DFT results

When the formation of SiF₃(OH) and AsH₃ from SiF₃(AsH₂) and H₂O in aqueous solution (1 M undissociated species in pure water, implicit solvent only) is calculated with ωB97M-V/C-PCM//B3LYP-D4 (remark: checked against only a few measurements), the change in Gibbs energy on reaction at 25 °C is -91.2 kJ/mol.
We ran HSE06 on r²SCAN geometries on a Zn atom (with a share of the trapped electrons; neighbours O at 1.96, 1.96 and 1.97 Å; H at 1.61 Å; nearest metal Zn at 2.83 Å; 1.61 Å from the defect) at an O vacancy holding one H (charge -1; as H on metal; the missing O was bonded to 2 In and 2 Zn; nearest metals Zn at 1.5 Å, In at 1.7 Å, Zn at 2.1 Å, In at 2.5 Å and In at 3.5 Å) in In-Ga-Zn oxide (amorphous, 2:1:3 metal atomic ratio) (remark: such values missed their lab check; a learned potential made the glass; it may ionize in a larger cell; metals trap two of the electrons, and in HSE06 such forms are almost never as stable as charge +1) and found that its ⁶⁷Zn C_Q is 22.0 MHz and its quadrupolar asymmetry parameter η_Q is 0.70.
When Fᵢ–Li_Zn in InGaZnO₄ (space group P2/m) (ordered cation arrangement, net magnetization 1 μB (q = -1), 0 μB (q = -2)) is calculated with DFT (r2SCAN) (remark: the pair isn't bound at some charges; such values missed their lab check), the effective phonon energy ħΩ in charge state -1, along the -1/-2 configuration coordinate is 18 meV, the structural relaxation energy of the q = -2 state from the atomic positions of the q = -1 state is 1.07 eV, the S (q = -2, from the q = -1 geometry) is 36 and the effective phonon energy ħΩ in charge state -2, along the -1/-2 configuration coordinate is 25 meV.
We ran hybrid DFT (HSE06) on Si_Ga–N_As in zinc blende GaAs (minimum-energy configuration at every charge state) (remark: the pair may not be bound) and found that its V_rel (q = +1, E_F = VBM) is -33.1 Å³, its ΔV_rel (q = +1, E_F = E_C) is -14.2 Å³, its formation energy shift per percent of tensile biaxial (001) strain, q = +1, at E_F = E_V is 171 meV/%, its rate of change of the formation energy with uniaxial-stress tensile strain along [110], q = +1, Fermi energy at the valence band edge, lowest value over orientations is 77 meV/% and its formation energy change per unit tensile strain under [110] uniaxial stress, highest value over orientations, q = +1, E_F at the valence band maximum is 90 meV/%.
We ran r²SCAN+rVV10 on a HfSSe (Se-Hf-S from the bottom) on SnS₂ bilayer sliding from AbC AcB to AbC BaC stacking (stacking order: bottom → top, anions: uppercase, in-plane lattices: strained to match) (remark: not checked against measurements) and found that its a is 3.671 Å, its biaxial strain in the SnS₂ layer is 0.43 %, its biaxial strain, HfSSe layer with Se-Hf-S ordering from the bottom is -0.43 %, its magnitude of the electrostatic potential difference between the vacua on either side of a lone HfSSe layer on this lattice is 0.047 V, its change in the electrostatic potential discontinuity, top-side minus bottom-side vacuum is -96.6 mV and its out-of-plane 2D switchable polarisation (magnitude of ΔP_z/2) is 0.427 pC/m.
When MoCp2Cl2 adsorbed on Mo(110) precovered with 9.1 NH per nm² (supercell area of 1.75 nm²) is calculated with rev-vdW-DF2 (remark: the layer rearranges into a higher form than its reference, and a lower one may exist; an adsorbed state may be short-lived; the layer has a lower arrangement that the search missed), the d(Cl_ads–Mo_surf), shortest is 2.61 Å, the longest C–C bond in the adsorbed species is 1.45 Å, the length of the longest Mo-C bond within the adsorbed species is 2.40 Å and the length of the longest Mo-Cl bond within the adsorbed species is 2.54 Å.
When F on O's site next to Nb on Hf's site in monoclinic HfO2 (space group P21/c) (in its lowest form at each charge) is calculated with DD-r²SCAN (remark: the supercell may bias an open shell's anisotropy; not checked against measurements), the P_min (q = 0), lowest principal value of the elastic dipole tensor P_ij (P > 0 for expansion) is -0.1 eV, the second-largest principal component of the elastic dipole tensor for charge state 0 (positive if the defect expands the lattice) is 2.7 eV and the elastic dipole tensor, max. principal value (q = 0, > 0 for expansion) is 5.4 eV.
We ran ωB97M-V//ωB97X-D3(BJ) on the ligand-exchange pathway from TaI₅ + GeH₄ to TaHI₄ + GeH₃I in the gas phase (remark: not checked against measurements) and found that its Δ_rH(298 K) is 12.9 kJ/mol, its ΔG of reaction at 100 °C and 1 bar is 1.1 kJ/mol, its ΔG of reaction at 200 °C and 1 bar is -2.5 kJ/mol, its ΔG of reaction at 300 °C and 1 bar is -6.2 kJ/mol and its ΔG of reaction at 400 °C and 1 bar is -9.9 kJ/mol.
When the reaction Ir(MeCp)(cod)* → Ir(cyclo[CCH2CH2CHCHCH2CH2CH])(MeCp)* + H* on Ir(111) precovered with 5.0 O per nm² (1.61 nm² cell, cod: 1,5-cyclooctadiene) is calculated with RPBE//rev-vdW-DF2 (remark: an adsorbate's ring lies on the surface, and has nearly left its metal), the reverse activation energy relative to the separately adsorbed products is 1.19 eV.
When combined attack by HF(aq) and H₃O⁺(aq) on the SiON model cluster Si(OH)₃-OSi(NH₂)₃ with rupture of the Si–O bond (3 additional explicit water molecules, 1 M preassociated etchant, associative pathway) is calculated with ωB97M-V/SMD//B3LYP-D4 (remark: this method missed its lab check), the electronic energy of the entrance-channel complex relative to the separated-reactant asymptote is -107.7 kJ/mol, the ΔE‡_el (separated reactants → TS1, Si-F bond formation) is -86.2 kJ/mol, the electronic energy ΔE of the addition intermediate referenced to the free reactants is -119.2 kJ/mol, the E_elec(TS2, Si–O breaking and H transfer) − E_elec(separated reactants) is -85.9 kJ/mol and the electronic energy of the exit-channel complex relative to the separated-reactant asymptote is -125.2 kJ/mol.
When the gas-phase proton-transfer reaction WO(CH₃O)F₃ + CH₃OH → WO(CH₃O)₂F₂ + HF is calculated with ωB97M-V//ωB97X-D3(BJ) (remark: this method missed its lab check on activation energies; the saddle lies below the separated products), the ΔH‡(298 K) relative to separated reactants on the singlet surface is -12.4 kJ/mol.
When Nb_Zr–Cl_O in monoclinic ZrO₂ (defect charge +1, S = 1/2, O position (3 × Zr, d_avg = 2.09 Å), ~C1 point symmetry) is calculated with PBEsol on HSE06 geometries, the total spin-up minus spin-down population of the Cl atoms is 0.03 electrons, the total spin-up minus spin-down population of the Nb atoms is 0.63 electrons, the total spin-up minus spin-down population of the O atoms is 0.23 electrons and the total spin-up minus spin-down population of the Zr atoms is 0.11 electrons.
When initially clean wurtzite ZnO (101̄0) with 3.0 O per nm² replaced by Br at 2 Br per O (1.34 nm² supercell) is calculated with r²SCAN+rVV10 (remark: a rebuilt layer, which a real surface needn't reach), the valence band maximum of the slab's upper half relative to vacuum is -6.43 eV and the lowest unoccupied eigenvalue of the upper half of the slab, aligned to the vacuum level is -4.95 eV.
We ran DFT (r2SCAN) on a Zn atom (bonded to 4 O; 3.98 Å from the defect) at an O vacancy (charge +2; the missing O was bonded to 4 Zn; nearest metals Zn at 2.0 Å, Zn at 2.1 Å, Zn at 2.3 Å, Zn at 2.5 Å and Zn at 3.3 Å) in a-InZnO (In:Zn = 1:5) (remark: not checked against measurements; a learned potential made the glass; includes a lasting rearrangement of the glass; without the cell's charged background, about 0.2 eV higher per unit of positive charge; with the core hole its sign may differ) and found that its Zn 1s binding energy shift in the initial-state approximation, relative to the Zn mean in the pristine film is -0.12 eV and its Zn 1s binding energy shift in the initial-state approximation, relative to the same atom without the defect is 0.10 eV.
We ran hybrid DFT (HSE06) on substitutional gallium (Ga_Al) near the interface in an amorphous Al₂O₃-on-In₃GaZn₂O₈ stack, both layers amorphous (4-coordinated site (all O) in amorphous Al₂O₃, 1.7 Å away from interface 1) (remark: one site in one model) and found that its net spin moment, q = 0 is 0.00 μB, its d_min of the Ga atom (bond to O, q = 0) is 1.814 Å and its Q(Ga) from IAO analysis, charge state 0 is 1.15 e.
When the decomposition of MoF₆* to MoF₅* + F* over silicon-terminated Mo₃Si(110) with preadsorbed iodine (5.2 atoms/nm²) (supercell area of 1.35 nm²) is calculated with harmonic transition-state theory on RPBE//rev-vdW-DF2 (remark: any barrier to entering the layer is left out; may be too fast, as any rise to the separated fragments isn't counted), the common logarithm of the reaction probability per surface collision from the gas phase at 300 °C, layer blocking not included is -1.5.